Simulation summary

Fddd Sc2S3(001) on P21/c Ba2TiO4(10-1)
functional: r2SCAN+rVV10 with HSE06 band edges
valence offset (film less substrate): 1.52 eV
conduction offset (film less substrate): -2.31 eV

Si(001)/Pt2Si(001) heterointerface with P atoms occupying Si sites, 2D concentration of 1.69×10¹⁴ atoms per cm²
functional: hybrid DFT (HSE06)
remark: the Fermi level reaches a band edge; an idealized interface; the same calculation in r2SCAN failed its lab check
electron barrier: -0.01 eV
hole barrier: 1.16 eV